Simulation summary

WC run on (110)-oriented Ca2NH surface in No. 227, 8.8 Å thick film (remark: doubtful: it includes the strain energy of another functional's geometry) finished: surface energy = 1.26 J/m2
mBEEF run on Pd3In in Pmmn, (100) surface, 4.6 Å film (remark: doubtful: it includes the strain energy of another functional's geometry) finished: surface energy = 1.11 J/m2
r2SCAN meta-GGA run on (100)-oriented ramsdellite TiO2 surface, 4.7 Å thick film finished: surface energy = 0.65 J/m2; vs lab value: TiO2 (rutile, P42/mnm): mean surface energy = 2.2 J/m² (calorimetry)
HSE06 hybrid DFT run on (010)-oriented ZrTiSiGe surface in No. 6, 5.5 Å thick film (remark: doubtful: it includes the strain energy of another functional's geometry) finished: surface energy = 1.71 J/m2
BEEF-vdW run on Pd3Te2 in Cmcm, (100) surface, 5.8 Å film (remark: doubtful: it includes the strain energy of another functional's geometry) finished: surface energy = 0.57 J/m2
DFT (PBEsol) run on IrPtGe2 in P21/m, (010) surface, 3.7 Å film finished: surface energy = 1.24 J/m2
DFT (PBEsol) run on (110)-oriented YScPd2 surface in No. 123, 4.7 Å thick film finished: surface energy = 1.14 J/m2
DFT (PBEsol) run on (100)-oriented ErMn2Ge2 surface in No. 139, 5.8 Å thick film finished: surface energy = 1.86 J/m2
r2SCAN meta-GGA run on (001)-oriented Ca3Y surface in No. 129, 21.5 Å thick film finished: surface energy = 0.50 J/m2
HSE06 hybrid DFT run on (11-20)-oriented K2AgAuTe2 surface in No. 187, 9.4 Å thick film (remark: doubtful: it includes the strain energy of another functional's geometry) finished: surface energy = 0.27 J/m2
DFT (PBEsol) run on (100)-oriented TaCo2Al5 surface in No. 139, 3.9 Å thick film finished: surface energy = 2.33 J/m2
r2SCAN meta-GGA run on (001)-oriented V11Mo surface in No. 71, 12.6 Å thick film finished: surface energy = 2.77 J/m2